According to r2SCAN, ZrGeSb (P4/nmm) has a plasma energy ħω_p along a of 5.2 eV and an ω_p (E ∥ c) of 2.4 eV. At the r2SCAN level, V3Cu (#65) shows an ω_p of 5.3 eV, a root-mean-square Fermi velocity of 0.39 ×10⁶ m/s, an Allen–Dynes logarithmically averaged phonon energy of 22 meV, an Allen–Dynes root-mean-square phonon frequency ω_2 of 25 meV, an electron-phonon coupling constant λ times mean square phonon energy of 400 meV² and a λ-weighted median phonon energy of 25 meV. At the r2SCAN level, Sc6SiSe5 (#12) shows an ω_p of 3.7 eV, a root-mean-square Fermi velocity of 0.46 ×10⁶ m/s, a D(E_F) including both spins of 0.51 per eV per atom, an electron-phonon coupling strength of 0.30, a transport e-ph coupling strength (λ_tr) of 0.35 and a phonon energy ħω where cumulative λ_tr(ω) reaches λ_tr/2 of 21 meV. According to PBEsol with spin–orbit coupling, Ti4AuInN2 (#187) has an ω_p of 2.8 eV, a root-mean-square Fermi velocity of 0.28 ×10⁶ m/s, a D(E_F) including both spins of 0.54 per eV per atom, an electron-phonon coupling strength of 0.34, a transport e-ph coupling strength (λ_tr) of 0.33 and a phonon energy ħω where cumulative λ_tr(ω) reaches λ_tr/2 of 31 meV. According to PBEsol, Mg2Ru5B4 (#55) has a plasma energy ħω_p along a of 2.4 eV, an ω_p (E ∥ b) of 3.0 eV and an ω_p (E ∥ c) of 3.9 eV. At the r2SCAN level, BaMg2Au2 (#139) shows a plasma energy ħω_p along a of 4.9 eV and an ω_p (E ∥ c) of 4.2 eV. At the r2SCAN level, Ni2AlSi (#194) shows a plasma energy ħω_p along a of 6.4 eV and an ω_p (E ∥ c) of 4.7 eV. At the r2SCAN level, Zr2Nb2Rh (#139) shows a plasma energy ħω_p along a of 5.3 eV and an ω_p (E ∥ c) of 3.0 eV. At the r2SCAN level, ScHfB4 (#191) shows a plasma energy ħω_p along a of 5.5 eV and an ω_p (E ∥ c) of 5.4 eV. According to r2SCAN, ZrNbB4 (#191) has a plasma energy ħω_p along a of 7.2 eV and an ω_p (E ∥ c) of 6.6 eV. According to PBEsol with spin–orbit coupling, Ca2IrPdZn (Imm2) has a plasma energy ħω_p along a of 4.2 eV, an ω_p (E ∥ b) of 3.4 eV and an ω_p (E ∥ c) of 4.3 eV. According to r2SCAN, ditantalum carbide (#58) has a plasma energy ħω_p along a of 3.4 eV, an ω_p (E ∥ b) of 3.4 eV and an ω_p (E ∥ c) of 3.2 eV. At the r2SCAN level, LaMg2Ni (Cmcm) shows an ω_p of 3.2 eV, a root-mean-square Fermi velocity of 0.36 ×10⁶ m/s, a D(E_F) including both spins of 0.68 per eV per atom, an electron-phonon coupling strength of 0.53, a transport e-ph coupling strength (λ_tr) of 0.56 and a phonon energy ħω where cumulative λ_tr(ω) reaches λ_tr/2 of 9.2 meV. According to PBEsol with spin–orbit coupling, V2WMo2 (R-3m) has an ω_p of 6.1 eV, a root-mean-square Fermi velocity of 0.60 ×10⁶ m/s, an Allen–Dynes logarithmically averaged phonon energy of 24 meV, an Allen–Dynes root-mean-square phonon frequency ω_2 of 28 meV, an electron-phonon coupling constant λ times mean square phonon energy of 190 meV² and a λ-weighted median phonon energy of 28 meV. According to PBEsol with spin–orbit coupling, Y4Sb3Te (#47) has an ω_p of 3.6 eV, a root-mean-square Fermi velocity of 0.73 ×10⁶ m/s, an Allen–Dynes logarithmically averaged phonon energy of 14 meV, an Allen–Dynes root-mean-square phonon frequency ω_2 of 16 meV, an electron-phonon coupling constant λ times mean square phonon energy of 51 meV² and a λ-weighted median phonon energy of 18 meV. According to PBEsol with spin–orbit coupling, CuInSn (#216) has an ω_p of 7.6 eV, a root-mean-square Fermi velocity of 1.15 ×10⁶ m/s, a D(E_F) including both spins of 0.35 per eV per atom, an electron-phonon coupling strength of 0.39, a transport e-ph coupling strength (λ_tr) of 0.38 and a phonon energy ħω where cumulative λ_tr(ω) reaches λ_tr/2 of 12 meV. According to r2SCAN, LaIrP (#109) has an ω_p of 3.2 eV, a root-mean-square Fermi velocity of 0.40 ×10⁶ m/s, an Allen–Dynes logarithmically averaged phonon energy of 13 meV, an Allen–Dynes root-mean-square phonon frequency ω_2 of 17 meV, an electron-phonon coupling constant λ times mean square phonon energy of 250 meV² and a λ-weighted median phonon energy of 11 meV. According to r2SCAN, ordered ScAs0.25P0.75 (#65) has an ω_p of 2.5 eV, a root-mean-square Fermi velocity of 0.67 ×10⁶ m/s, an Allen–Dynes logarithmically averaged phonon energy of 30 meV, an Allen–Dynes root-mean-square phonon frequency ω_2 of 33 meV, an electron-phonon coupling constant λ times mean square phonon energy of 120 meV² and a λ-weighted median phonon energy of 35 meV. According to r2SCAN, TbHg (#221) has an ω_p of 4.6 eV, a root-mean-square Fermi velocity of 0.53 ×10⁶ m/s, an Allen–Dynes logarithmically averaged phonon energy of 6.2 meV, an Allen–Dynes root-mean-square phonon frequency ω_2 of 7.9 meV, an electron-phonon coupling constant λ times mean square phonon energy of 41 meV² and a λ-weighted median phonon energy of 5.7 meV. At the PBEsol with spin–orbit coupling level, SrLaPt2As2 (#164) shows an ω_p of 3.5 eV, a root-mean-square Fermi velocity of 0.60 ×10⁶ m/s, an Allen–Dynes logarithmically averaged phonon energy of 10 meV, an Allen–Dynes root-mean-square phonon frequency ω_2 of 13 meV, an electron-phonon coupling constant λ times mean square phonon energy of 59 meV² and a λ-weighted median phonon energy of 8.9 meV. At the r2SCAN level, Zr2IrSi2 (P4/mbm) shows an ω_p of 2.3 eV, a root-mean-square Fermi velocity of 0.27 ×10⁶ m/s, a D(E_F) including both spins of 0.46 per eV per atom, an electron-phonon coupling strength of 0.35, a transport e-ph coupling strength (λ_tr) of 0.38 and a phonon energy ħω where cumulative λ_tr(ω) reaches λ_tr/2 of 18 meV. At the r2SCAN level, Pt3Sn4 (#166) shows an ω_p of 6.1 eV, a root-mean-square Fermi velocity of 0.99 ×10⁶ m/s, a D(E_F) including both spins of 0.31 per eV per atom, an electron-phonon coupling strength of 0.44, a transport e-ph coupling strength (λ_tr) of 0.42 and a phonon energy ħω where cumulative λ_tr(ω) reaches λ_tr/2 of 8.0 meV. At the r2SCAN level, Cu7Al (Fm-3m) shows an ω_p of 7.9 eV, a root-mean-square Fermi velocity of 1.01 ×10⁶ m/s, a D(E_F) including both spins of 0.27 per eV per atom, an electron-phonon coupling strength of 0.18, a transport e-ph coupling strength (λ_tr) of 0.20 and a phonon energy ħω where cumulative λ_tr(ω) reaches λ_tr/2 of 18 meV. At the PBEsol with spin–orbit coupling level, SrZnBi2 (I4/mmm) shows an ω_p of 1.7 eV, a root-mean-square Fermi velocity of 0.35 ×10⁶ m/s, a D(E_F) including both spins of 0.26 per eV per atom, an electron-phonon coupling strength of 0.40, a transport e-ph coupling strength (λ_tr) of 0.42 and a phonon energy ħω where cumulative λ_tr(ω) reaches λ_tr/2 of 6.9 meV. At the PBEsol with spin–orbit coupling level, TiGeSb (#129) shows an ω_p of 3.9 eV, a root-mean-square Fermi velocity of 0.50 ×10⁶ m/s, an Allen–Dynes logarithmically averaged phonon energy of 20 meV, an Allen–Dynes root-mean-square phonon frequency ω_2 of 23 meV, an electron-phonon coupling constant λ times mean square phonon energy of 150 meV² and a λ-weighted median phonon energy of 19 meV. At the r2SCAN level, VGaAl2 (#139) shows an ω_p of 1.6 eV, a root-mean-square Fermi velocity of 0.35 ×10⁶ m/s, an Allen–Dynes logarithmically averaged phonon energy of 28 meV, an Allen–Dynes root-mean-square phonon frequency ω_2 of 33 meV, an electron-phonon coupling constant λ times mean square phonon energy of 43 meV² and a λ-weighted median phonon energy of 34 meV. At the r2SCAN level, Y3RhIn5 (P-62m) shows an ω_p of 3.1 eV, a root-mean-square Fermi velocity of 0.54 ×10⁶ m/s, an Allen–Dynes logarithmically averaged phonon energy of 13 meV, an Allen–Dynes root-mean-square phonon frequency ω_2 of 14 meV, an electron-phonon coupling constant λ times mean square phonon energy of 42 meV² and a λ-weighted median phonon energy of 13 meV. At the r2SCAN level, dysprosium dialuminide (#227) shows an ω_p of 3.7 eV, a root-mean-square Fermi velocity of 0.38 ×10⁶ m/s, a D(E_F) including both spins of 0.72 per eV per atom, an electron-phonon coupling strength of 0.49, a transport e-ph coupling strength (λ_tr) of 0.49 and a phonon energy ħω where cumulative λ_tr(ω) reaches λ_tr/2 of 22 meV. According to PBEsol with spin–orbit coupling, La3SnTe2 (Immm) has an ω_p of 3.1 eV, a root-mean-square Fermi velocity of 0.55 ×10⁶ m/s, a D(E_F) including both spins of 0.40 per eV per atom, an electron-phonon coupling strength of 0.20, a transport e-ph coupling strength (λ_tr) of 0.24 and a phonon energy ħω where cumulative λ_tr(ω) reaches λ_tr/2 of 14 meV. At the PBEsol with spin–orbit coupling level, SrCu2Sn2 (C2/m) shows an ω_p of 4.9 eV, a root-mean-square Fermi velocity of 0.72 ×10⁶ m/s, an Allen–Dynes logarithmically averaged phonon energy of 11 meV, an Allen–Dynes root-mean-square phonon frequency ω_2 of 13 meV, an electron-phonon coupling constant λ times mean square phonon energy of 60 meV² and a λ-weighted median phonon energy of 11 meV. At the PBEsol with spin–orbit coupling level, ordered Zr0.5Ti0.5Te2 (#10) shows an ω_p of 3.0 eV, a root-mean-square Fermi velocity of 0.45 ×10⁶ m/s, a D(E_F) including both spins of 0.46 per eV per atom, an electron-phonon coupling strength of 0.37, a transport e-ph coupling strength (λ_tr) of 0.45 and a phonon energy ħω where cumulative λ_tr(ω) reaches λ_tr/2 of 15 meV. At the r2SCAN level, Y2RuIrIn (#44) shows a plasma energy ħω_p along a of 3.4 eV, an ω_p (E ∥ b) of 3.2 eV and an ω_p (E ∥ c) of 3.4 eV.